First-principles data

Within rev-vdW-DF2//r²SCAN+rVV10, the reaction Si-H* + WF6 → Si-WF5* + HF (ligand exchange on a hydrogen-ended surface) on H-terminated Si0.5Ge0.5(100)-(2×1) with one H per dimer atom (1.22 nm² slab cell) (remark: not checked against measurements; one random arrangement of the alloy) is found to have an adsorption energy before reaction (negative if bound) of -0.30 eV, a reaction energy (from the separated reactants to the separated products) of 0.99 eV, a reaction energy (from the separated reactants to the adsorbed products, before desorption) of 0.88 eV and a desorption energy of the gaseous product of 0.11 eV.
The reaction AsH3(g) → AsH2* + H* (dissociative adsorption) at two neighbouring rebonded atoms at a step's foot (bare Si and bare Si) on H-covered Si(001)-(2×1) with rebonded SB step edges, apart from the reacting sites (4.73 nm² slab cell) was studied in RPBE//r²SCAN+rVV10 (remark: not checked against measurements), where its adsorption energy before reaction (negative if bound) equals -0.36 eV and its reaction energy (from the separated reactants to the product) equals -2.29 eV.
Within rev-vdW-DF2//r²SCAN+rVV10, the etch step (*O)SiF3 + CF4(g) → *OCF3 + SiF4(g) (CF4 breaking the last Si-O back bond; once the site has reacted with 2 HF) on F-terminated α-cristobalite SiO2(101) (4.9 F nm⁻²) (periodic slab with a lateral area of 1.63 nm²) (remark: not checked against measurements) is found to have an adsorption energy before reaction (negative if bound) of -0.13 eV, a reaction energy (from the separated reactants to the separated products) of -0.08 eV, a reaction energy (from the separated reactants to the adsorbed products, before desorption) of -0.22 eV and a desorption energy of the gaseous product of 0.14 eV.
Within rev-vdW-DF2//r²SCAN+rVV10, the etch step *Al + *OH + HBr(g) → *Al-Br + H2O(g) (HBr turning OH into H2O) on amorphous Al2O3 with a surface OH concentration of 7.2 × 10¹⁴ cm⁻² (lateral cell area of 1.11 nm²) (remark: not checked against measurements; one patch of a glass that a learned potential made; the surface is metastable, as it has a lower form) is found to have an adsorption energy before reaction (negative if bound) of -0.47 eV and a reaction energy (from the separated reactants to the separated products, at the best site found) of -0.46 eV.